First-principles data

We ran HSE06 on r²SCAN geometries on an In atom (bonded to 6 O at 2.05 to 2.36 Å) in indium gallium oxide (amorphous, 1 In per 5 Ga) (defect-free, quenched sample 1) (remark: such values missed their lab check, which had only other elements; a learned potential made the glass) and found that its C_Q(¹¹⁵In) is 300 MHz.
When Hf-alloyed CaTiO3 perovskite with 4 Hf on the Ti sublattice per 8 formula units (one quasi-random cell, stress-free) is calculated with DFT-LDA (remark: not checked against measurements), the energy with respect to 0.5 CaTiO3 + 0.5 CaHfO3 in their perovskite phases is 83.8 meV per formula unit.
When an O atom (in C5H7O2; bonded to C, and to Ru of the surface; O-C 1.31 Å, O-surface Ru 2.03 Å) of the adsorbed product of the step Cu(acac)2 → Cu(acac)* + acac* on bare Ru(0001) (coverage 0.99 per nm²) is calculated with PBEsol ΔSCF on r²SCAN+rVV10 geometries (remark: its lab check passed, but had no case like this; the product may have lower forms), the O 1s core-level binding energy relative to EF (calibrated against one experimental peak) is 530.69 eV.
When a Zr atom (bonded to 4 N, and to Al of the surface) of intact adsorbed Zr(NMe2)4 on pristine RuAl(110) (coverage 1.00 per nm²) is calculated with r²SCAN on r²SCAN+rVV10 geometries, the ground-state QTAIM charge of Zr is 2.23 e, the Zr Bader charge (core-hole state, incl. hole charge) is 1.97 e and the Bader electrons gained by the adsorbate upon core-hole creation (overestimates the charge transfer) is 0.93.
We ran a collision-limit estimate on PBE0-D3(BJ) on the gas-phase reaction B(NHMe)3 → B(NHMe)2 + NHMe (remark: not checked against measurements) and found that its log10 of an upper bound on the high-pressure rate constant in s⁻¹ at 200 °C is -32.3, its log10 of an upper bound on the high-pressure rate constant in s⁻¹ at 300 °C is -23.2 and its log10 of an upper bound on the high-pressure rate constant in s⁻¹ at 400 °C is -16.8.
When •Si≡(Ge,O,Si) dangling bond near the interface of the HfO2/SiO2/Si0.5Ge0.5(001) stack with the Si0.5Ge0.5 strained to Si (0.7 Å into the Si0.5Ge0.5 from interface 1, the upper (001) face of Si0.5Ge0.5 against SiO2, total charge 0, reaction: Si• + H2O → Si-OH + H) is calculated with HISS (remark: one path at one site in one model; the molecule starts bonded to another atom; the released atom ends up bonded, not free; not checked against measurements), the energy of the reaction-path starting point relative to the neutral dangling bond and H2O at infinite separation is -1.59 eV.
We ran r²SCAN+rVV10 on rescaled rev-vdW-DF2 geometries on H out-diffusion at the Si-terminated tetragonal WSi2(112) surface (1.2 H atoms/nm², from its most stable site 2.15 to 4.3 Å deep to that up to 2.15 Å deep) (remark: not checked against measurements) and found that its energy barrier for the entire pathway, neglecting zero-point vibrational energy is 0.05 eV.
When an oxygen vacancy next to an aluminum dopant on a zirconium site in monoclinic zirconium oxide (in its lowest form at each charge) is calculated with r²SCAN (remark: not checked against measurements), the relaxation volume ΔV_rel of the +1 charge state, Fermi energy at the valence band edge is -3.4 Å3, the charge-state +1 relaxation volume, Fermi level pinned to the conduction band edge is -3.3 Å3, the strain derivative of the defect formation energy, dE_f/dε, for biaxial tension in the (001) plane, q = +1, EF at the VBM is 162 meV/% and the strain coefficient of the formation energy for uniaxial stress along [100], tension positive, charge state q = +1, EF = VBM is 34 meV/%.
We ran transition-state theory on r²SCAN-D4//PBE0-D3(BJ) on the gas-phase reaction GaH3 + H2O → GaH2(OH) + H2 (remark: not checked against measurements; the barrier from the reactants' complex may be much higher) and found that its lg(k′/s⁻¹) at 200 °C and 100 Pa coreactant partial pressure, pseudo-first-order is 0.7, its lg(k′/s⁻¹) at 300 °C and 100 Pa coreactant partial pressure, pseudo-first-order is 1.2 and its lg(k′/s⁻¹) at 400 °C and 100 Pa coreactant partial pressure, pseudo-first-order is 1.6.
We ran ωB97M-V//ωB97X-D3(BJ) on the gas-phase ion-pair formation e⁻ + SiMe3(SMe) → SiMe2(SMe)⁺ + CH3⁻ + e⁻ (remark: not checked against measurements) and found that its 0 K thermochemical threshold energy is 9.79 eV.
When cleavage along a (100) plane doped with P at Si sites in elemental silicon [Fd-3m, no. 227] (1.69 P per nm² or 1 per 4 primitive cells of the plane, neutral cell, cut between atomic planes 1.36 Å apart) is calculated with r²SCAN, the ideal work of separation (rigid, fully separated) is 4.388 J m⁻².
We ran ωB97M-V/SMD//B3LYP-D4 on the aqueous cleavage of the Si-Cl bond of Si(OSiH3)3-Cl (a cluster model of SiO2 with leftover Cl) by HF (3 further explicit waters, etchant at 1 mol/L, direct path with no adduct) (remark: this method missed its lab check) and found that its Gibbs free energy barrier at 25 °C (largest rise from the reactants or any preceding minimum) is 50.9 kJ/mol, its lg(k/s⁻¹) per bond from Eyring theory at 25 °C and c(etchant) = 1 mol/L is 3.9 and its log10 k_Eyring (second order, per bond, k in L mol⁻¹ s⁻¹, dilute limit, 25 °C) is 3.9.
When initially bare a-HfO2 with 7.5 HCl adsorbed per nm² (1.20 nm² cell) is calculated with rev-vdW-DF2//r²SCAN+rVV10 (remark: a rebuilt layer, which a real surface needn't reach; one patch of a glass that a learned potential made), the shift of the vacuum level from the unmodified surface, relative to the potential deep in the slab is -0.32 eV.
We ran r²SCAN on purple gold [Fm-3m, no. 225] (fluorite-type structure, in tension along [100], other stresses relaxed) (remark: past the first instability in r2SCAN) and found that its d(Al–Al) (most elongated Al–Al bond, tensile strain ε = 32.5%) is 3.979 Å, its d(Al–Al) (most elongated Al–Al bond, tensile strain ε = 35%) is 4.054 Å, its d(Al–Al) (most elongated Al–Al bond, tensile strain ε = 37.5%) is 4.129 Å and its d(Al–Al) (most elongated Al–Al bond, tensile strain ε = 40%) is 4.204 Å.
We ran HSE06 on r²SCAN geometries on Sb-doped Si3Ge (P-4m2, 6.25% of Ge sites substituted, 7.5×10²⁰ cm⁻³) (ordered alloy, periodic array of neutral dopants, at the undoped r2SCAN lattice, no spin-orbit coupling) (remark: not checked against measurements) and found that its rms electron–impurity matrix element times supercell volume at momentum transfer 0.57 Å⁻¹, 0.21 eV from the band edge is 5 eV Å³.
When interstitial oxygen in alpha-gallium(III) nitride (net spin 1 μB at charge -1 and 0 μB at charge -2, in a metastable form at charge -1) is calculated with DD-r²SCAN (remark: one charge is never the lowest (negative U); the carrier changes its orbital on the way; such barriers missed their lab check, and real ones can be far lower), the classical electron capture barrier at charge -1 from the configuration coordinate diagram is 0.04 eV, the Marcus-theory energy barrier to electron capture, initial charge -1 is 0.12 eV and the Marcus-theory energy barrier to hole capture, initial charge -2 is 0.30 eV.